With hybrid DFT (HSE06), we obtain for Hf1 Ir1 Mg1 Zn1 (F4̄3m, No. 216) a ΔEf of -0.54 eV atom⁻¹.